crystal  space group  method  remark  net magnetic moment [μB/atom]
Mn$_3$Sn  Pm$\bar{3}$n, #223  DFT (PBEsol)  not the ground state  1.12